cubic In5Mg3Ni4 in P-43m, on the lattice of Pt4Mg3In5 by r2SCAN+rVV10 → calculated band gap 0.00 eV
monoclinic As4MnRu in P2/m by PBEsol+DMFT → calculated band gap 0.00 eV
tetragonal Mo2Rh in I4/mmm by HSE06 → calculated band gap 0.00 eV
tetragonal CdSe2Sn in P4/mmm, on the lattice of CdPbSe2 by MS2 → calculated band gap 0.00 eV
Al4NAs2P in R3m by HSE06 → calculated band gap 0.43 eV
VHf2S3Se3 in P3m1 by HSE06 (remark: doubtful) → calculated band gap 0.56 eV
VHfNbC3 in P-3m1 by r2SCAN → calculated band gap 0.00 eV
hexagonal NPdV2 in P63/mmc, on the lattice of Ti2PdN by HSE06 → calculated band gap 0.00 eV